DFT results

Crystal; Symmetry; Theory; Result
Ba1 Ge1 Hg1 Te4; Ama2, No. 40; the study of doping limits (r2SCAN+rVV10, against HSE06's band edges); "n-type doping limit below the CBM -0.27 eV; p-type Fermi-level pinning energy above the valence-band maximum 0.29 eV; minimum of the electron and hole doping limits -0.27 eV"
As4 Hg1 Mg1 Sn2; I-4, No. 82; the study of doping limits (r2SCAN+rVV10, against HSE06's band edges); "n-type doping limit below the CBM -0.63 eV; p-type Fermi-level pinning energy above the valence-band maximum 0.31 eV; minimum of the electron and hole doping limits -0.63 eV"
Mo1 O6 Sr2 Zn1; I4/m, No. 87; the study of doping limits (r2SCAN, against HSE06's band edges); "n-type doping limit below the CBM -0.23 eV; p-type Fermi-level pinning energy above the valence-band maximum 1.82 eV"
Ge1 Hf1 Te3; Pnma, No. 62; the study of doping limits (r2SCAN+rVV10, against HSE06's band edges); "n-type doping limit below the CBM 0.00 eV; p-type Fermi-level pinning energy above the valence-band maximum -0.43 eV; minimum of the electron and hole doping limits -0.43 eV"
barium oxide; F-43m, No. 216; the study of doping limits (r2SCAN, against HSE06's band edges); "n-type doping limit below the CBM -0.99 eV; p-type Fermi-level pinning energy above the valence-band maximum -0.07 eV"
GaSi3C3N; Pm; the study of doping limits (r2SCAN, against HSE06's band edges); "n-type doping limit below the CBM 0.86 eV; p-type Fermi-level pinning energy above the valence-band maximum 1.59 eV; max(n-type doping limit below CBM, p-type doping limit above VBM) 1.59 eV"
Mg3 Nb6 O11; P-3m1, No. 164; the study of doping limits (r2SCAN, against HSE06's band edges); "n-type doping limit below the CBM -0.40 eV; p-type Fermi-level pinning energy above the valence-band maximum -0.41 eV"
Cu1 In2 Li1 Se4; I-4, No. 82; the study of doping limits (r2SCAN+rVV10, against HSE06's band edges); "n-type doping limit below the CBM 0.18 eV; p-type Fermi-level pinning energy above the valence-band maximum 0.21 eV; minimum of the electron and hole doping limits 0.18 eV"
Cu2 S2 Se1 Sn1; Cmc21, No. 36; the study of doping limits (r2SCAN+rVV10, against HSE06's band edges); "n-type doping limit below the CBM -0.13 eV; p-type Fermi-level pinning energy above the valence-band maximum -0.52 eV"
orthorhombic BaCu2Se2; -; the study of doping limits (r2SCAN, against HSE06's band edges); "n-type doping limit below the CBM 1.28 eV; p-type Fermi-level pinning energy above the valence-band maximum -0.60 eV"
Ga2GeSe; I-42d; the study of doping limits (r2SCAN, against HSE06's band edges); "n-type doping limit below the CBM 0.15 eV; p-type Fermi-level pinning energy above the valence-band maximum 0.14 eV; minimum of the electron and hole doping limits 0.14 eV"
Hg1 S2 Se1 Zn2; Cmc21, No. 36; the study of doping limits (r2SCAN+rVV10, against HSE06's band edges); "n-type doping limit below the CBM 0.05 eV; p-type Fermi-level pinning energy above the valence-band maximum -0.28 eV"